DFT results

According to PET-OMAD-S (machine-learned potential), Sn2Si5GeC2 (space group Cm) has an E_f of 0.3 eV atom⁻¹.

At the DFT (r2SCAN) level, CoAuCu₄Sn₆ (space group C2/m, #12) shows a volume of 19 Å3/atom.

At the DFT (LDA) level, a (001)-oriented Zr₆N₂O surface (space group Pnnm, #58) (thickness t = 9.7 Å) (remark: doubtful: it includes the strain energy of another functional's geometry) shows a surface formation energy of 2.5 J/m2.

At the SG4 level, a Na substitutional on Sr in Sr₂Al₃Sn (space group R-3m, #166) (sublattice concentration 1/8) shows a substitution energy of 1.1 eV.

At the DFT-PBEsol level, a neutral Y monovacancy in YCu₃P₂ (space group P-1, #2) (pure-element reservoirs, 24-atom supercell) shows a defect formation enthalpy ΔHf of 3.3 eV.

According to hybrid DFT (HSE06), Ca substituting for La (19-fold site) in La2Ti2SiO9 (space group C2/m) (1 in 4) (remark: doubtful) has a calculated largest eigenvalue gap in the neighborhood of the Fermi level of 2.260 eV.

According to hybrid DFT (HSE06), Cd₂Zn₂SeTe₃ (space group C2, #5) has a calculated largest eigenvalue gap in the neighborhood of the Fermi level of 1.718 eV and a calculated energy of the lowest unoccupied state relative to the highest occupied state of 1.718 eV.

According to DFT-PBEsol, a (100)-oriented In₂Ga₃P₄As surface (space group Imm2, #44) (thickness t = 6.0 Å) has a mean distance to the closest neighbouring atom of 2.420 Å, a film thickness (nucleus to nucleus) of 4.618 Å and a minimum atomic pair distance r_min of 2.351 Å.

At the DFT-PBEsol level, the (11-20) surface of Al4PAsSb2 (space group P3m1) (10.3 Å film) shows an IP of 5.0 eV.

At the evGW0@r²SCAN level, a Sb substitutional on Si (site 1 of 2) in two-layer pseudowollastonite (monocalcium silicate) (sublattice concentration 1/6) shows a calculated largest eigenvalue gap in the neighborhood of the Fermi level of 3.457 eV and a calculated energy of the lowest unoccupied state relative to the highest occupied state of 3.457 eV.

At the DFT-PBEsol level, FeTi2Si2 (space group P4/mbm) shows a lowest ω_opt(Γ) (< 0 if imaginary) of 122.6 1/cm.

According to PET-MAD-S 1.6 (machine-learned potential), V₄Mo (space group R-3m, #166) has a volume of 14 Å3/atom.